DFT results

Compound & Space group & Method & Volume [Å³/atom] \\
\hline
CoSiGe & F-43m & PBEsol & 13.5 \\
Mg2PdAu6 & C2/m & PET-OMat-S (machine-learned potential) & 17.4 \\
Sr2CoMoO6 & I4/m & SevenNet-0 (machine-learned potential) & 12.8 \\
MoIr2 & Cmcm & PET-OMat-S (machine-learned potential) & 14.8 \\